Simulation summary

Calculations on a surface Hf atom (bonded to 6 O, and to O of the adsorbate; 3.0 Å below the adsorbate-free surface's top heavy atom) beside intact adsorbed MeOH on non-crystalline HfO$_{2}$ carrying 6.7 OH per nm² of surface (coverage = 0.84/nm2) with r2SCAN+rVV10 (remark: one small patch, and a learned potential made the glass) yield a min. Hf-O bond distance of 2.05 Å, a longest Hf–O bond length of 2.34 Å and a bond length between surface Hf and adsorbate O of 2.29 Å.